Computed values

According to r²SCAN, an O vacancy near the interface of SiO2 on Si(001) (0.0 Å into the Si from interface 1, total charge 0, reaction: Si-Si + HF → Si-F + H-Si) (remark: one path at one site in one model; an end point may not be fully relaxed; the path dips below its start; the path dips below its end; the reactants have a lower arrangement; not checked against measurements) has a ΔE = E_final − E_initial of -0.20 eV.